## La₂ZnBi₄ (P-4m2, no. 115)
r2SCAN+rVV10 results
ratio of absorption cross-section to particle volume for a small sphere suspended in water at wavelengths of 400 to 700 nm: 12 μm²/μm³
ratio of absorption cross-section to particle volume for a small sphere suspended in water at wavelengths of 700 to 1350 nm: 7.5 μm²/μm³

## CeFe₂Cl₈ (C2/m, no. 12)
r2SCAN+U+rVV10 results
effective mass of electrons along the crystallographic c axis: 26 m_0

## Li4RhTiO6 (C2)
DFT-HSE06 results
calculated Eg^dir: 1.67 eV

## RbYGeS4 (P21/m)
r2SCAN+rVV10 results
remark: elastically unstable
C11: 78.2 GPa
C12: 14.4 GPa
C13: 12.3 GPa
C22: 63.8 GPa
C23: 8.0 GPa
C33: 48.8 GPa

## omega-phase Nb
DFT-r2SCAN results
ρλ along the worst axis: 9.08 ×10⁻¹⁶ Ω m²

## C₁₅H₁₁Br₂N₃Zn (C2/c, no. 15)
r2SCAN+rVV10 results
Zn 3d orbital occupancy per atom: 10
DOS-weighted average of E − E_VBM over occupied Zn 3d states: -4.60 eV
C 2p orbital occupancy per atom: 2.8
DOS-weighted average of E − E_VBM over occupied C 2p states: -5.06 eV
N 2p orbital occupancy per atom: 3.6
DOS-weighted average of E − E_VBM over occupied N 2p states: -4.41 eV

## Hf2ZrNi4Bi2Sb2 (I-42m)
DFT-r2SCAN results
NN Hf–Ni separation: 2.58 Å
NN Ni–Sb separation: 2.58 Å
NN Zr–Ni separation: 2.62 Å
NN Ni–Bi separation: 2.71 Å

## ErPdGa (Pnma, no. 62)
DFT-r2SCAN results
remark: metallic, and in good metals electrons carry most of the heat
K/G: 3.88
vl: 3.83 km/s
S-wave velocity VS: 1.68 km/s
Debye-averaged speed of sound: 1.89 km/s
Debye characteristic temperature: 211 K
minimum lattice thermal conductivity: 0.56 W/(m·K)

## Rb2NbSBr5 (I4mm)
DFT-HSE06 results
calculated band-gap energy: 2.18 eV

## C₁₄H₁₄N₂O₄Zn (P-1, no. 2)
DFT-HSE06 results
calculated band-gap energy: 3.76 eV

## Rb₂ThPuS₄ (P2/m, no. 10)
r2SCAN+rVV10 results
NN Th–S separation: 2.79 Å
NN Pu–S separation: 2.87 Å
NN Rb–S separation: 3.29 Å

## IrPdSn₄ (P4/mmm, no. 123)
DFT-r2SCAN results
electric field gradient (EFG) Vzz at palladium nuclei: -0.59 ×10²¹ V/m²
Pd-site field-gradient asymmetry parameter: 0.00
magnitude of the Pd quadrupole coupling constant: 9.49 MHz
highest ν_NQR(Pd): 2.85 MHz
electric field gradient (EFG) Vzz at tin nuclei: 6.24 ×10²¹ V/m²
Sn-site field-gradient asymmetry parameter: 0.96

## BaSr₇Ti₈O₂₄ (Pm-3m, no. 221)
DFT-r2SCAN results
CBM effective mass: 0.70 m_0

## NiPtAl₂ (P4/mmm, no. 123)
DFT-r2SCAN results
calculated SOC-corrected band gap: 0.00 eV

## C₃₀H₃₆Cl₄Mn₂N₆ (P-1, no. 2)
r2SCAN+rVV10 results
ΔEf: -0.18 eV/atom

## Sr2Pd2Sn (C2/c)
DFT-r2SCAN results
Re εr at 633 nm wavelength: -3.3
imaginary permittivity ε″ at 633 nm: 14

## C₅H₅AgN₂O₂ (P2₁/c, no. 14)
r2SCAN+rVV10 results
C11: 107 GPa
C12: 25.7 GPa
C13: 33.9 GPa
C22: 25.4 GPa
C23: 25.0 GPa
C33: 47.0 GPa

## Cs₂CeCl₆ (P-3m1, no. 164)
r2SCAN+rVV10 shifted to the HSE06 gap results
direct absorption edge (α = 1 μm⁻¹): 3.40 eV
calculated absorption onset energy minus bandgap: 0.19 eV
direct absorption edge (α = 10 μm⁻¹): 3.45 eV
589 nm absorption coefficient due to k-conserving transitions: 0.00 per μm
ideal solar cell efficiency for a 0.5 μm thick absorber with direct absorption only: 1.7 %

## Ba₂PdAu₂ (C2/m, no. 12)
DFT-r2SCAN results
ρλ along the worst axis: 42.6 ×10⁻¹⁶ Ω m²

## PrCdAsO (P4/nmm)
DFT-r2SCAN results
ΔE(VB1–VB2): 0.00 eV

## hcp Y (P6₃/mmc, no. 194)
DFT-r2SCAN results
log-log slope of magnetic moment versus volume: 0.36
inverse volume compressibility: 41.0 GPa
measured: bulk modulus = 41 GPa (298 K)

## Rh₂IrTe₆ (C2/m, no. 12)
DFT-r2SCAN results
K0: 89 GPa

## SrYAgTe2Se (Cmcm)
r2SCAN+rVV10 results
Ag 4d orbital occupancy per atom: 9.8
DOS-weighted average of E − E_VBM over occupied Ag 4d states: -4.30 eV
Y 4d orbital occupancy per atom: 1.9
Te 5s orbital occupancy per atom: 1.8
DOS-weighted average of E − E_VBM over occupied Te 5s states: -10.72 eV
Te 5p orbital occupancy per atom: 4.9

## Ca₂Cu₃AlGe₄ (P-4m2, no. 115)
DFT-r2SCAN results
shear modulus μ: 46.8 GPa
modulus of elasticity in tension: 119 GPa
lateral contraction ratio ν: 0.27
crystal density: 5.53 g/cm3
inverse volume compressibility: 84.8 GPa
AU: 0.05

## Zr₄SiAs (P4/mcc, no. 124)
DFT-r2SCAN results
ratio of absorption cross-section to particle volume for a small sphere suspended in water at wavelengths of 400 to 700 nm: 14 μm²/μm³
ratio of absorption cross-section to particle volume for a small sphere suspended in water at wavelengths of 700 to 1350 nm: 4.4 μm²/μm³

## Zr₂GaC (P6₃/mmc, no. 194)
DFT-r2SCAN results
R(450 nm): 46 %
R(550 nm): 45 %
R(633 nm): 49 %
R(650 nm): 50 %

## Y₂PdZn₄Ga₃ (P-4m2, no. 115)
DFT-r2SCAN results
Y 4d orbital occupancy per atom: 2.3
EF-referenced center of mass of the occupied Y 4d partial DOS: -2.19 eV
Pd 4d orbital occupancy per atom: 9.4
EF-referenced center of mass of the occupied Pd 4d partial DOS: -3.04 eV
Zn 3d orbital occupancy per atom: 9.9
EF-referenced center of mass of the occupied Zn 3d partial DOS: -7.54 eV

## Yb₂Be₂NiSi₂O₁₀ (P2₁/c, no. 14)
r2SCAN+U results
dE_g/dP: 17.0 meV/GPa
calculated hydrostatic deformation potential of the gap (dE_g/dlnV): -2.78 eV
calculated slope of the minimum direct gap vs. ln(V/V0): -2.84 eV
log-log slope of magnetic moment versus volume: -0.17
inverse volume compressibility: 164 GPa

## Pd6CuAl (P4/mmm)
DFT-r2SCAN results
imaginary part of the interband dielectric function at 0.5 eV: 87
imaginary part of the interband dielectric function at 0.75 eV: 55
imaginary part of the interband dielectric function at 1 eV: 26
imaginary part of the interband dielectric function at 1.25 eV: 22
imaginary part of the interband dielectric function at 1.5 eV: 23
imaginary part of the interband dielectric function at 2 eV: 18

## CaMg4Ge3 (P4/mmm)
DFT-r2SCAN results
smallest germanium–germanium separation d_min: 2.50 Å
NN Mg–Ge separation: 2.71 Å
NN Ca–Ge separation: 3.40 Å

## TaMnGa (Imma)
DFT-r2SCAN results
electric field gradient (EFG) Vzz at tantalum nuclei: 3.55 ×10²¹ V/m²
Ta-site field-gradient asymmetry parameter: 0.85
magnitude of the Ta quadrupole coupling constant: 272 MHz
highest ν_NQR(Ta): 53.9 MHz
electric field gradient (EFG) Vzz at manganese nuclei: 1.93 ×10²¹ V/m²
Mn-site field-gradient asymmetry parameter: 0.28

## LaAcI₄ (P2/m, no. 10)
r2SCAN+rVV10 results
ΔEf: -1.56 eV/atom